We ran DFT (r2SCAN) on Sc3N [P6322] and found that its G-modulus is 59 GPa and its elastic modulus is 146 GPa.

When a (113) slab of Al$_8$Cr$_2$Mo [C2/m, monoclinic] is calculated with DFT (r2SCAN), the electron work function is 4.36 eV.

When Tl3SrBiTe4 [Cm] is calculated with HSE06 with spin-orbit coupling, the difference between the direct and fundamental band gaps (HSE06+SOC) is 0.07 eV and the HSE06 band gap reduction due to spin-orbit coupling is 0.66 eV.

When Cu2MgO4 [Imma] is calculated with r²SCAN+U, the bulk modulus is 143 GPa.

We ran DFT (r2SCAN) on a (20$\bar{1}$) slab of AlB$_{12}$La$_2$Mn$_3$Si$_4$Sr$_2$ [C2, monoclinic] and found that its surface energy σ is 1.36 J m⁻².

When BaPdSc2O6 [Cmcm] is calculated with DFT (r2SCAN), the magnetic moment per atom is 0.00 μB/atom.

When FeKSSe [Cc, monoclinic] is calculated with r²SCAN+rVV10, the calculated VBM–CBM gap is 1.14 eV.

When AlAs$_2$GaSeZn [Pmn2$_1$, orthorhombic] is calculated with hybrid DFT (HSE06), the calculated smallest direct band-gap energy E$_g$,dir is 1.87 eV, the mass per unit volume is 4.70 g/cm3 and the ΔE vs. competing phases is 6 meV atom⁻¹.

When AlFeMnTi [F$\bar{4}$3m, cubic] (double counting: fixed, bands: pbesol, kelvin: 600) is calculated with PBEsol+DMFT at 600 K with a fixed double counting, paramagnetic, the E$_g$ (DMFT, paramagnetic) is 0.0 eV, the largest long-lived local moment along one axis in paramagnetic DMFT is 2.07 μ_B and the largest instantaneous local magnetic moment along one axis from DMFT is 2.66 μ_B.

When FeO$_3$Rh [Pna2$_1$, orthorhombic] is calculated with r²SCAN+U, the resultant moment per magnetic site with spin orientations relaxed is 0.00 μ_B.

When MgSe$_5$Si$_2$ [Pmma, orthorhombic] is calculated with r²SCAN+rVV10, the average volume per atom is 24.9 Å³/atom.

When a (116) slab of AlGeMn$_4$Rh$_2$ [I4mm, tetragonal] is calculated with DFT (r2SCAN), the surface energy σ is 1.54 J m⁻².

When NbSi [Cmcm, orthorhombic] is calculated with DFT (r2SCAN), the formation enthalpy is -0.61 eV/atom.

When Al2TiS4 [I-42d] is calculated with r²SCAN+rVV10, the average volume per atom is 18.0 Å³/atom.

When MoMnFe [P4122] is calculated with DFT (r2SCAN), the G-modulus is 92 GPa and the elastic modulus is 230 GPa.

When BaSn$_3$ [R$\bar{3}$m, rhombohedral] (no spin) is calculated with DFT (r2SCAN), the mass per unit volume is 5.69 g/cm3, the E$_{coh}$ is 3.44 eV/atom and the density of states at the Fermi level is 0.039 per eV per atom.

We ran r²SCAN+rVV10 on PdS$_4$Ti$_2$ [C2/m, monoclinic] and found that its average volume per atom is 17.2 Å³/atom.

When Ba$_3$Bi$_2$ [Pnma, orthorhombic] is calculated with r²SCAN+rVV10, the magnetic moment per atom is 0.00 μB/atom.

We ran DFT (r2SCAN) on a (10$\bar{1}$1) slab of BeOs$_3$Si$_2$Zr$_3$ [P$\bar{6}$2m, hexagonal] and found that its electron work function is 4.08 eV.

We ran r²SCAN+U on Fe$_2$O$_7$V$_2$ [C2/c, monoclinic] and found that its average volume per atom is 13.6 Å³/atom.

When Ba$_4$CoFeN$_4$ [Cm, monoclinic] is calculated with DFT (r2SCAN), the formation enthalpy is -0.61 eV/atom.

We ran DFT (r2SCAN) on GaMnPd [P6$_3$/mmc, hexagonal] and found that its bulk modulus is 130 GPa.

When BaCaPd2O5 [R3] is calculated with DFT (r2SCAN), the magnetic moment per atom is 0.00 μB/atom.

We ran DFT (r2SCAN) on N$_2$OTa$_2$ [Ibca, orthorhombic] and found that its average volume per atom is 11.7 Å³/atom.

We ran r²SCAN+rVV10 on B$_8$Ba$_4$O$_{24}$SiTi$_3$ [R$\bar{3}$c, rhombohedral] and found that its mass per unit volume is 4.26 g/cm3, its ΔE vs. competing phases is 35 meV atom⁻¹ and its E$_{coh}$ is 6.73 eV/atom.

We ran DFT (r2SCAN) on Cu$_8$In$_6$O$_{16}$RhSn [P1, triclinic] and found that its G-modulus is 38 GPa and its elastic modulus is 103 GPa.

We ran r²SCANh on Ge$_2$N$_2$O [C2/m, monoclinic] and found that its magnetic moment per atom is 0.00 μB/atom.

When Cu$_4$I$_2$O [C2, monoclinic] is calculated with r²SCAN+rVV10, the mass per unit volume is 5.98 g/cm3, the ΔE vs. competing phases is 54 meV atom⁻¹, the E$_{coh}$ is 3.47 eV/atom and the density of states at the Fermi level is 0.09 per eV per atom.

When Pt$_2$Sb$_3$V [P6$_3$/mmc, hexagonal] is calculated with r²SCAN+rVV10, the average volume per atom is 20.7 Å³/atom.

When TiRu2O6 [Pbcn] is calculated with DFT (r2SCAN), the formation enthalpy is -1.83 eV/atom.

When CuO$_3$Ta [C2/m, monoclinic] is calculated with DFT (r2SCAN), the formation enthalpy is -2.28 eV/atom.

We ran DFT (r2SCAN) on BaCo4Pt2 [P-3] and found that its mass per unit volume is 10.42 g/cm3, its ΔE vs. competing phases is 42 meV atom⁻¹, its E$_{coh}$ is 4.94 eV/atom and its density of states at the Fermi level is 0.46 per eV per atom.